{"compound": "LiSbTe₂", "space_group": "P3̄m1", "system": "uniaxially strained by -1% along [0001]", "method": "MACE-MPA-0 (machine-learned potential)", "strain energy [meV/atom]": 0.263, "uniaxial normal stress (compression negative) [GPa]": -0.300}